Simulation summary

amorphous InGaZnO4 of low density (4.75 g/cm³), O atom (bonded to 1 In, 2 Ga and 1 Zn; to 1 In, 1 Ga and 1 Zn without the defect; 3.24 Å from the defect) at an O vacancy holding two H (charge 0; as two H on metals; the missing O was bonded to 2 In and 1 Ga; nearest metals Ga at 1.9 Å, In at 2.3 Å, In at 2.3 Å, In at 3.5 Å and Zn at 4.0 Å) by HSE06 on r²SCAN geometries (remark: such values missed their lab check; a learned potential made the glass) -> ¹⁷O quadrupole coupling C_Q (eQV_zz/h) -3.66 MHz